Compound; Space group; System; Functional; Volume per atom [Å³ per atom]
MoWO6; R-3m; 2 + 2 superlattice; GGA-PBE; 14.0
ordered PbSnSTe0.5Se0.5; Pc; periodic 2/2 multilayer; optB88-vdW; 30.2